DFT results

When the reaction Al(N(CH3)2)3* + ZrF4* → Al(N(CH3)2)3F* + ZrF3* on Al-terminated D023-ZrAl3(110) is calculated with harmonic transition-state theory on r²SCAN+rVV10//rev-vdW-DF2 (remark: the same calculation in rev-vdW-DF2 missed its lab check on barriers), the log10(kf/s⁻¹) at 200 °C, per site at unit coverages is -4.2, the log10(kf/s⁻¹) at 300 °C, per site at unit coverages is -1.1, the log10(kf/s⁻¹) at 400 °C, per site at unit coverages is 1.2 and the log10 of the backward rate constant in site⁻¹ s⁻¹ at 300 °C and unit coverages is 8.1.
When the hydrogen-silicon pair (H_{i}–Si_{Ga}) in zinc-blende gallium phosphide (charge +1, spin 1/2, about C3v symmetry, nucleus: Ga with 4 P at 2.35 to 2.36 Å, 5.68 Å from the atom with the most spin, mean of 3 alike) is calculated with DD-PBE0 on HSE06 geometries (remark: this charge is never the stable one), the ∫(ρ↑ − ρ↓) dV over the atom's Voronoi cell is 0.008 electrons.
When the cyclopentadienyl adsorbate on Ir(100) is calculated with rev-vdW-DF2, the adsorbate net charge from Bader charge analysis is -0.12 e, the ΔΦ_ads at an area of 1.19 nm² per adsorbate is -0.89 eV and the largest harmonic frequency of the adsorbed species is 3111 cm^-1.
When the aqueous cleavage of the Ga-O bond of GaF2(H2O)-OGa(OH)2(H2O) (a cluster model of Ga2O3) by HCl (3 further explicit waters, etchant at 1 mol/L, its parts already together, a path on which the metal first binds the new group) is calculated with LC-ωPBE-D3(BJ)/SMD//B3LYP-D4 (remark: this method missed its lab check; the metal has fewer neighbors than in many solids, so may react far more easily than its film; the metal may hold too few waters; ωB97M-V's barriers on metals are below measured ones; forms with a further bridge, which can be much lower, were left out), the activation free energy at 25 °C (largest rise from the reactants or any earlier minimum) is 32.3 kJ/mol and the log10 of the Eyring rate constant per bond (s⁻¹) at 25 °C and 1 M preassociated etchant is 7.1.